{"compound": "TlNbO3", "space_group": "P4mm", "method": "DFT (r2SCAN)", "formation enthalpy [eV atom⁻¹]": -2.34}